First-principles data

Q: What does r2SCAN+rVV10 shifted to the HSE06 gap give for ordered K0.5Na0.5GaI2 in P2/m?
A: The refractive index at 589 nm nearly parallel to a* is 2.27, the nb(589 nm) is 2.30 and the refractive index at 3° from [001] at a wavelength of 589 nm is 2.30.

Q: What does r2SCAN shifted to the HSE06 gap give for europium fluorochloride in P4/nmm?
A: The ordinary index no at 589 nm (E ⊥ c) is 1.85 and the refractive index along the c axis at 589 nm is 1.80.

Task: estimate the r2SCAN+rVV10 shifted to the HSE06 gap result for Tl2SrSnCl6 in R3.
Answer: ordinary index no at 589 nm (E ⊥ c) 2.00 and refractive index along the c axis at 589 nm 1.97

Q: What does r2SCAN shifted to the HSE06 gap give for CsHgBeF6 in C2?
A: The nb(589 nm) is 1.24, the real part of the refractive index for E ∥ a at 589 nm is 1.41 and the refractive index along the c axis at 589 nm is 1.78.

Task: estimate the r2SCAN shifted to the HSE06 gap result for KLiTcF6 in P-31c.
Answer: ordinary index no at 589 nm (E ⊥ c) 1.49 and refractive index along the c axis at 589 nm 1.48

Q: What does r2SCAN shifted to the HSE06 gap give for ordered In1.5Al0.5F3 in Fmmm?
A: The real part of the refractive index for E ∥ a at 589 nm is 3.74, the nb(589 nm) is 2.08 and the refractive index along the c axis at 589 nm is 2.23.

Q: What does r2SCAN+rVV10 shifted to the HSE06 gap give for K3Re2NCl10 in I4/mmm?
A: The ordinary index no at 589 nm (E ⊥ c) is 2.03 and the refractive index along the c axis at 589 nm is 2.30.

Task: estimate the r2SCAN shifted to the HSE06 gap result for ZnSeF in C2.
Answer: refractive index at 589 nm nearly parallel to a* 1.94, nb(589 nm) 1.96 and refractive index at 10° from [001] at a wavelength of 589 nm 2.37

Task: estimate the r2SCAN+rVV10 shifted to the HSE06 gap result for CuSeO3 in C2/m.
Answer: refractive index at 56° from [001] at a wavelength of 589 nm 1.92, index of refraction at 27° to the a-axis for a wavelength of 589 nm 2.00 and nb(589 nm) 2.11

Task: estimate the r2SCAN+rVV10 shifted to the HSE06 gap result for C8H24O4P2S in P4_2/nmc.
Answer: ordinary index no at 589 nm (E ⊥ c) 1.62 and refractive index along the c axis at 589 nm 1.64

Q: What does r2SCAN+rVV10 shifted to the HSE06 gap give for NaCaAlCl6 in P312?
A: The ordinary index no at 589 nm (E ⊥ c) is 1.72 and the refractive index along the c axis at 589 nm is 1.69.

Task: estimate the r2SCAN+rVV10 shifted to the HSE06 gap result for LaCuSnSe3 in Cmcm.
Answer: real part of the refractive index for E ∥ a at 589 nm 4.12, nb(589 nm) 3.91 and refractive index along the c axis at 589 nm 3.57

Task: estimate the r2SCAN shifted to the HSE06 gap result for ordered Rb1.5Na0.5BO3 in P-3m1.
Answer: ordinary index no at 589 nm (E ⊥ c) 3.31 and refractive index along the c axis at 589 nm 1.55

Q: What does r2SCAN shifted to the HSE06 gap give for Ba2HoTaO6 in I4/m?
A: The ordinary index no at 589 nm (E ⊥ c) is 2.05 and the refractive index along the c axis at 589 nm is 2.06.

Q: What does r2SCAN+rVV10 shifted to the HSE06 gap give for C4H16N2O10 in P-1?
A: The index of refraction at 24° to the a-axis for a wavelength of 589 nm is 1.50, the refractive index at 589 nm in a direction 15° from the b axis is 1.55 and the refractive index at 42° from [001] at a wavelength of 589 nm is 1.64.

Task: estimate the r2SCAN+rVV10 shifted to the HSE06 gap result for AgTeO2F in P2_1/m.
Answer: index of refraction at 19° to the a-axis for a wavelength of 589 nm 2.00, refractive index at 18° from [001] at a wavelength of 589 nm 2.13 and nb(589 nm) 2.17

Task: estimate the r2SCAN+U shifted to the HSE06 gap result for Mg14CrVO16 in Pmmm.
Answer: real part of the refractive index for E ∥ a at 589 nm 1.78, nb(589 nm) 1.74 and refractive index along the c axis at 589 nm 1.78

Q: What does r2SCAN+rVV10 shifted to the HSE06 gap give for C4H16I4N2O2Pb in P21/c?
A: The refractive index n at 589 nm for polarisation normal to (100) is 2.12, the refractive index along the c axis at 589 nm is 2.22 and the nb(589 nm) is 2.25.

Q: What does r2SCAN shifted to the HSE06 gap give for CsNa2Li4B7O14 in P-1?
A: The refractive index at 589 nm in a direction 42° from the b axis is 1.55, the index of refraction at 51° to the a-axis for a wavelength of 589 nm is 1.57 and the index of refraction at 41° to the a-axis for a wavelength of 589 nm is 1.58.

Task: estimate the r2SCAN shifted to the HSE06 gap result for CaEuH2Cl2 in P4mm.
Answer: ordinary index no at 589 nm (E ⊥ c) 2.01 and refractive index along the c axis at 589 nm 1.95

Q: What does r2SCAN shifted to the HSE06 gap give for KLiO in Cmce?
A: The real part of the refractive index for E ∥ a at 589 nm is 1.78, the nb(589 nm) is 1.65 and the refractive index along the c axis at 589 nm is 1.64.

Task: estimate the r2SCAN+U shifted to the HSE06 gap result for CeCrBO5 in C2/c.
Answer: index of refraction at 24° to the a-axis for a wavelength of 589 nm 2.33, refractive index at 45° from [001] at a wavelength of 589 nm 2.42 and nb(589 nm) 2.94

Q: What does r2SCAN+rVV10 shifted to the HSE06 gap give for RbCu2AuS2 in C2/m?
A: The n (λ = 589 nm, E nearly ⊥ ab) is 2.24, the nb(589 nm) is 2.66 and the index of refraction at 7° to the a-axis for a wavelength of 589 nm is 2.88.

Task: estimate the r2SCAN+rVV10 shifted to the HSE06 gap result for C12H19N5O2 in P-1.
Answer: refractive index at 27° from [001] at a wavelength of 589 nm 1.60, refractive index at 589 nm in a direction 15° from the b axis 1.81 and refractive index at 589 nm nearly parallel to a* 2.00

Q: What does r2SCAN+U shifted to the HSE06 gap give for GaUCl5 in C2/c?
A: The refractive index at 9° from [001] at a wavelength of 589 nm is 1.80, the nb(589 nm) is 1.88 and the refractive index at 589 nm nearly parallel to a* is 1.92.

Q: What does r2SCAN shifted to the HSE06 gap give for Li3Sc2PuS6 in C2/m?
A: The n (λ = 589 nm, E nearly ⊥ ab) is 2.38, the index of refraction at 5° to the a-axis for a wavelength of 589 nm is 2.69 and the nb(589 nm) is 2.69.

Q: What does r2SCAN+rVV10 shifted to the HSE06 gap give for PbBiO2(NO3) in Cm?
A: The n (λ = 589 nm, E nearly ⊥ ab) is 2.17, the index of refraction at 3° to the a-axis for a wavelength of 589 nm is 2.19 and the nb(589 nm) is 2.20.

Task: estimate the r2SCAN+rVV10 shifted to the HSE06 gap result for hexagonal barium bromide in P-62m.
Answer: ordinary index no at 589 nm (E ⊥ c) 1.93 and refractive index along the c axis at 589 nm 1.90
Measurements on BaBr2 (Pnma) find a refractive index of 1.75 (at 589 nm, 298 K). Measurements on BaBr2 (orthorhombic, Pnma) find a refractive index of 1.75 (at 589 nm).

Q: What does r2SCAN+rVV10 shifted to the HSE06 gap give for BaUHfS6 in P-31c?
A: The ordinary index no at 589 nm (E ⊥ c) is 2.86 and the refractive index along the c axis at 589 nm is 2.59.

Q: What does r2SCAN+U shifted to the HSE06 gap give for Mn2O(PO4) in P-1?
A: The refractive index at 16° from [001] at a wavelength of 589 nm is 1.80, the index of refraction at 19° to the a-axis for a wavelength of 589 nm is 2.36 and the refractive index at 589 nm in a direction 33° from the b axis is 2.64.

Task: estimate the r2SCAN shifted to the HSE06 gap result for K3Dy2ErO6 in C2/m.
Answer: refractive index n for 589 nm light polarised normal to (001) 1.78, real part of the refractive index for E ∥ a at 589 nm 1.86 and nb(589 nm) 1.86

Q: What does r2SCAN shifted to the HSE06 gap give for Rb2LaPrO4 in P2/m?
A: The refractive index n for 589 nm light polarised normal to (001) is 1.83, the nb(589 nm) is 1.92 and the real part of the refractive index for E ∥ a at 589 nm is 1.92.